Calculated properties

| Compound | Space group | System | Functional | Remark | E_f [eV] |
|---|---|---|---|---|---|
| TiNiSi2 | Pmmn | neutral V_Ti center, 32-atom cell, from the pure elements | PET-OMat-S (machine-learned potential) | - | 1.5 |
| Ge2Si | P3m1 | neutral Ge-on-Si antisite (site 4 of 4), 48-atom cell, Ge-rich | SCAN | doubtful: it includes the strain energy of another functional's geometry | 0.1 |
| Pt2S2SeTe | Pm | neutral Te interstitial, 24-atom cell, from the pure elements | MACE-MPA-0 (machine-learned potential) | doubtful: it includes the strain energy of another functional's geometry | 3.6 |
| HfTiCo2Sb2 | R3m | neutral Hf_Sb center (4-fold site), 24-atom cell, from the pure elements | PBEsol | - | 3.1 |
| cubic perovskite potassium trifluoromagnesate | - | neutral V_K center, 35-atom cell, from the pure elements | PBEsol | - | 6.6 |
| Sn3Ge | P-4m2 | neutral Sn_Ge center, under -1.6% of biaxial strain in the (001) plane, 32-atom cell, Ge-rich | PBEsol | doubtful: it includes the strain energy of another functional's geometry | -0.2 |
| α-trisilicon tetranitride | P31c | neutral V_N center (site 1 of 4), 28-atom cell, Si-rich | MACE-MPA-0 (machine-learned potential) | - | 2.8 |
| BiSbS3 | P-1 | neutral V_Sb center, 30-atom cell, from the pure elements | PET-OMat-S+D3(BJ) (machine-learned potential) | - | 2.6 |
| Cd2SSe | P4/mmm | neutral S_Se center, 32-atom cell, from the pure elements | r2SCAN+rVV10 | doubtful: it includes the strain energy of another functional's geometry | -0.4 |
| Sn2GeSiO8 | C2 | neutral Li_i center, 24-atom cell, from the pure elements | LAK | doubtful: it includes the strain energy of another functional's geometry | 0.8 |
| ZrTiSe4 | P2/m | neutral Se vacancy (next to 2 Ti and 1 Zr), under +2.4% of biaxial strain in the (100) plane, 24-atom cell, from the pure elements | PET-OMat-S (machine-learned potential) | doubtful: it includes the strain energy of another functional's geometry | 1.5 |
| skippenite (Bi2Se2Te) | R-3m | neutral Bi-on-Se antisite, 35-atom cell, from the pure elements | r2SCAN+rVV10 | doubtful: it includes the strain energy of another functional's geometry | 1.3 |